Calculated properties

crystal; space group; case; functional; remark; result
Ti in hcp Ru at the symmetric tilt grain boundary with boundary plane (10-11) and rotation axis [1-210]; -; one solute atom per 0.66 nm²; r2SCAN; this method missed its lab check; energy change on moving the solute from a substitutional site in bulk Ru to the most stable segregation site -0.25 eV
CH3C* dissociation into CH2C* and H* on the Si-terminated C49-TiSi2(021) surface (a < c < b); -; -; rev-vdW-DF2; -; "carbon-hydrogen distance in the activated complex (bond being broken) 1.48 angstrom; modulus of the imaginary harmonic frequency of the transition structure on a rigid slab 821 cm-1; net adsorbate charge at the transition state from Bader analysis -1.50 e; ZPE difference between transition state and initial state -0.14 eV"
loss of H⁺ from [MoF(H2O)5]²⁺ to form [MoF(OH)(H2O)4]⁺ in aqueous solution; -; -; PBE0-D3(BJ)/SMD//B3LYP-D4 with no outer waters and a literature proton hydration energy; "the same calculation in ωB97M-V/SMD missed its lab check; the method's mean absolute error on like measurements is 4.1 log units"; acidity constant pK_a at 25 °C 3.4
HF2⁻-mediated Si–O bond scission in the SiO2 model cluster Si(OH)3-OSiH3 in water; -; 1 further explicit water, etchant at 1 mol/L, associative path; DLPNO-CCSD(T)/CBS//B3LYP-D4 plus ωB97M-V/SMD solvation; "this method missed its lab check; with so few waters the separated reactants lie too high, so the etchant seems too reactive"; "complexation free energy at 25 °C (reactant complex minus separated reactants) 8.6 kJ mol⁻¹; first transition-state free energy referenced to the reactants at infinite separation (silicon–fluorine bond formation, 25 °C) 37.3 kJ mol⁻¹; ΔG(INT) vs. separated reactants (adduct, 25 °C) 23.9 kJ mol⁻¹; Gibbs energy of the Si–O cleavage/H-transfer transition state TS2 at 25 °C relative to the reactants at infinite separation 41.0 kJ mol⁻¹; relative Gibbs energy of the post-reaction complex (25 °C, separated reactants as zero) 9.2 kJ mol⁻¹"
hydroxylated monoclinic HfO2(001), with 7.6 bridging OH per nm²; -; etch step *Hf + *OH + HF(g) → *Hf-F + H2O(g) (HF turning OH into H2O), 1.06 nm² cell; rev-vdW-DF2//r2SCAN+rVV10; not checked against measurements; "ΔE_ads before reaction (negative if bound) -0.68 eV; energy of reaction between the separated reactants and the separated products -0.20 eV; reaction energy ΔE = E(separated products) − E(separated reactants), best site found -0.43 eV; reaction energy from the separated reactants to the adsorbed products, before desorption -0.76 eV"
CCHCHCO adsorbed on Ir(211); -; -; rev-vdW-DF2; -; "total net Bader charge summed over the adsorbate atoms -0.61 e; ΔΦ upon adsorption (1 adsorbate per 1.09 nm²) -0.47 eV; highest harmonic vibrational frequency of the adsorbate 3100 cm-1"
rhombohedral nickel subselenide; -; r2SCAN structure; LAK; -; "specific Sharvin conductance, (0001) plane 0.396 ×10¹⁵ S/m²; specific Sharvin conductance, (10-10) plane 0.430 ×10¹⁵ S/m²; specific Sharvin conductance, (11-20) plane 0.427 ×10¹⁵ S/m²; specific Sharvin conductance, (10-11) plane 0.431 ×10¹⁵ S/m²"
beta-Si3N4; P63/m; Ti on Si's site, charge -2, spin 1, about Cs symmetry, nucleus: Ti with 5 N at 1.96 to 2.67 Å, part of the defect and with the most spin; r2SCAN on HSE06 geometries; "not checked against measurements; the sign means little, as η is near 1"; quadrupole coupling constant eQV_zz/h for titanium-47 -27.7 MHz
gas-phase fragmentation of the OsOF3⁻ anion to OsOF2⁻ and atomic fluorine; -; -; ωB97M-V//ωB97X-D3(BJ); not checked against measurements; dissociation energy (T = 0 K) 4.68 eV
beta-gallium sesquioxide; -; gallium monovacancy (V_Ga), on the Ga site with 4 O neighbours at a mean 1.84 Å, net spin 2 μB at charge -1 and 1 μB at charge -2, in a metastable form at charge -2; r2SCAN; "one charge is never the lowest (negative U); the carrier changes its orbital on the way; the host also self-traps holes; such barriers missed their lab check, and real ones can be far lower"; hole capture barrier from Marcus theory (initial charge state -2) 0.08 eV
dissociation of adsorbed CH3CH2CH2 into adsorbed CH3CH2CH and H on the N/Ti-terminated TiN(100) surface; -; -; RPBE//rev-vdW-DF2; -; barrier height from the adsorbed reactant to the transition state 2.29 eV
wurtzite-structure Al0.83Sc0.17N with 8.33% of its cation sites occupied by Gd; -; stress-free, one quasi-random Al36Sc8Gd4N48 cell; LDA; the same calculation in r2SCAN+rVV10 missed its lab check; k_t^2 16.5 %